DFT results

Compound, Symmetry, System, observed, Method, Calculated band gap [eV]
stannite-type Cu2ZnGeS4, -, -, "band gap 2.25 eV (stannite, 300 K, direct)", revM06, 3.4
LaPdAuSn2, P4/nmm, -0.75% [110] uniaxial strain, -, vdW-DF-C09, 0.0
AgCu2Br4, P-42m, 1 GPa, -, PBEsol+D3(BJ), 0.0
ScPt2Sn, Cmcm, on the lattice of ScPt2Ge, -, HSE03, 0.0
Si2H4O2SSe, Pc, -, -, hybrid DFT (HSE06), 4.3
TaNiSi3, P2/m, -, -, hybrid DFT (HSE06), 0.0
C10H6O2, P-1, 0.5 GPa, -, SCC-DFTB+LJ (tight binding), 3.4
ReTe2Cl12, P-1, "+2.4% strain along the [001] axis, no transverse cell relaxation", -, B1WC, 2.1
LaAlF6, Fm-3m, -2% [110] uniaxial strain, -, DD-RSH-CAM, 14.1
Sc2SbSe, R-3m, "(11-20) biaxial strain, ε = -3.6%", -, DFT (r2SCAN), 0.0
Cd4SeTeS2, Amm2, "(100) biaxial strain, ε = -0.8%", -, GLLB-SC, 1.1
Y2C electride, -, [0001]–[11-20] shear strain: +5.4%, "unstrained Y2C (R-3m): band gap 0 eV (metallic, no gap)", DFT (PBEsol), 0.0